Calculated properties

compound	space group	system	theory	remark	result
Ag₂Cr₂O₇	C2/m	Ca atom occupying an Ag lattice site (Ca_Ag), 1 out of 6	r²SCAN	-	calculated maximum gap around the Fermi energy 0.899 eV; calculated gap between the highest occupied and lowest unoccupied levels 0.000 eV
cubic spinel CdIn₂O₄	-	Co atom occupying an In lattice site (Co_In), 12.5% Co-doped	HISS	-	calculated maximum gap around the Fermi energy 3.631 eV; calculated gap between the highest occupied and lowest unoccupied levels 3.631 eV
BaSr₄Zn	P4/mmm	In atom occupying a Zn lattice site (In_Zn), 1 out of 4	HSE	-	electronic density of states near the Fermi level (within about 0.4 eV) 1.005 states/eV per atom
U2Ni2Sn	P4/mbm	(100) surface, 6.7 Å film	PBEsol+SOC	-	electron work function 3.56 eV
SrCaMoAgO₆	Cm	-	GGA-PBEsol	doubtful: the cell and its end members may not have kept one structure	mixing enthalpy with respect to C2/m Ca₂MoAgO₆ and C2/m Sr₂MoAgO₆ 4.569 meV per atom
Ta5WRu4	P4/mmm	(110) surface, 9.0 Å film	r2SCAN+SOC	doubtful: it includes the strain energy of another functional's geometry	surface energy 2.39 J m-2
CsCdVCl₆	P312	neutral Xe interstitial (Xeᵢ), periodic cell with 27 atoms	TASK	-	net spin magnetization integrated over the cell 6 Bohr magnetons; maximum spin magnetic moment on a single atom 2.025 Bohr magnetons
Pd₆SiSb₂	P31m	Pb atom occupying a Sb lattice site (Pb_Sb), 1 out of 12	HSE	-	substitution energy E_sub 0.17 eV
Mg₃Y₃IrPt₂ (10-10)	P-62m	film thickness 12.6 Å	HISS	-	calculated energy band gap 0.00 eV
Fe2CoAuN	P4/mmm	-	OFR2	-	calculated energy band gap 0.00 eV
MgZn₇Se₂Te₆	Cm	Cu atom occupying a Zn lattice site (Cu_Zn) (site 6 of 7), 1 out of 14	r²SCAN	-	calculated maximum gap around the Fermi energy 1.577 eV; calculated gap between the highest occupied and lowest unoccupied levels 0.000 eV
Sc₃Pt₂Zn₉	C2/m	neutral vacancy on the Sc sublattice (V_Sc) (next to 4 Pt and 12 Zn), periodic cell with 28 atoms	r²SCAN	-	electronic density of states near the Fermi level (within about 0.4 eV) 0.462 states/eV per atom
Fe₁₃Ge₃	Pm-3m	Pt atom occupying a Fe lattice site (Pt_Fe) (site 1 of 4), 1 out of 26	GGA-PBEsol	-	substitution energy E_sub 0.52 eV
CoB₂SnO₆	R-3	Sb atom occupying a Sn lattice site (Sb_Sn), 1 out of 4	HLE17	-	calculated gap between the highest occupied and lowest unoccupied levels 0.462 eV
RbEuAsS₃	P2₁/c	neutral vacancy on the Eu sublattice (V_Eu), periodic cell with 24 atoms	GGA-PBEsol	-	net spin magnetization integrated over the cell 19 Bohr magnetons; maximum spin magnetic moment on a single atom 6.530 Bohr magnetons
Pt	Fm-3m	-	GGA-PBEsol	-	electronic density of states near the Fermi level (within about 0.2 eV) 1.790 states/eV per atom; mean Fermi speed 4.316 10⁵ m/s
PdNiF₂ (11-20)	R-3m	film thickness 5.7 Å	GGA-PBEsol	-	electron work function 4.42 eV
Au₄Cu₂Zn₃	C2/m	-	r²SCAN	-	bulk modulus K 138 GPa
KNaC₂ (010)	Pnma	film thickness 5.4 Å	GGA-PBEsol	-	surface energy 0.39 J m-2
Ti₆C₂O (001)	P4₂/mnm	film thickness 13.7 Å	r²SCAN	-	nearest-neighbor distance averaged over all atoms 2.056 angstrom; slab thickness d between the centres of the outermost atoms 12.28 angstrom; minimum interatomic distance 1.935 angstrom
In₅NAs₃Sb (11-20)	R3m	film thickness 6.3 Å	SG4	doubtful: it includes the strain energy of another functional's geometry	surface energy 0.41 J m-2
TiCo3	-	(0001) film, about 8 Å thick, with Pt for the outermost Ti	LDA	-	electronic density of states near the Fermi level (within about 0.2 eV) 1.254 states/eV per atom; spin polarisation near the Fermi level -52.12 %; maximum spin magnetic moment on a single atom 1.353 Bohr magnetons
MgYScAl (110)	F-43m	film thickness 10.0 Å	HSE	-	electronic density of states near the Fermi level (within about 0.2 eV) 0.484 states/eV per atom
KSrRhH6	F-43m	Ru substituting for Rh, 1 in 8	r²SCAN	doubtful	maximum spin magnetic moment on a single atom 0.601 Bohr magnetons